DFT results

| compound | space group | functional | result | lab value |
|---|---|---|---|---|
| rhombohedral Na₂LiGdBr₆ | R3, #146 | r2SCAN+rVV10 | density 3.99 g/cm³; energy above competing phases 23 meV/atom; cohesive energy 3.60 eV/atom | - |
| rhombohedral Ag₆Cr₂O₉ | R3̄, #148 | r²SCAN | density 6.15 g/cm³; energy above competing phases 36 meV/atom; cohesive energy 3.88 eV/atom | - |
| rhombohedral FeVF₆ | R3̄, #148 | r2SCAN+U | density 3.66 g/cm³ | - |
| monoclinic FePO₄ | - | r2SCAN+U | density 3.01 g/cm³; energy above competing phases 11 meV/atom | density 3.049 g/cm³ (γ, crystal structure) |
| cubic LuPaRh₂ | Fm3̄m, #225 | r²SCAN | density 12.89 g/cm³; cohesive energy 6.13 eV/atom; states at Fermi level 1.301 per eV per atom | - |
| triclinic Si₇P₃H₁₃ | P1, #1 | r²SCAN | density 1.12 g/cm³; energy above competing phases 27 meV/atom; cohesive energy 3.20 eV/atom | - |
| orthorhombic KZnAuS₂ | Cmme, #67 | r2SCAN+rVV10 | density 5.16 g/cm³; energy above competing phases 38 meV/atom; cohesive energy 3.37 eV/atom | - |
| tetragonal AgAu₂I₃ | P4̄2₁m, #113 | r2SCAN+rVV10 | density 7.68 g/cm³; energy above competing phases 16 meV/atom; cohesive energy 2.63 eV/atom | - |
| orthorhombic TaBeB | Pnma, #62 | r²SCAN | density 10.98 g/cm³; energy above competing phases 178 meV/atom; cohesive energy 6.53 eV/atom; states at Fermi level 0.09 per eV per atom | - |
| orthorhombic LaScOSe₂ | Pnma, #62 | r2SCAN+rVV10 | density 5.51 g/cm³; energy above competing phases 41 meV/atom; cohesive energy 6.12 eV/atom | - |
| cubic V₆IrSb | Pm3̄, #200 | r²SCAN | density 9.08 g/cm³; energy above competing phases 83 meV/atom; cohesive energy 5.05 eV/atom; states at Fermi level 1.03 per eV per atom | - |
| tetragonal KEuSi₂O₆ | P4/mmm, #123 | r²SCAN | density 5.97 g/cm³; energy above competing phases 248 meV/atom; cohesive energy 5.67 eV/atom | - |